## ordered RbKAgAs0.75P0.25 (No. 8)
CAM-B3LYP results
remark: doubtful: it includes the strain energy of another functional's geometry
alloy formation enthalpy from the P21/m parent compounds RbKAgP and RbKAgAs: 0.550 meV/atom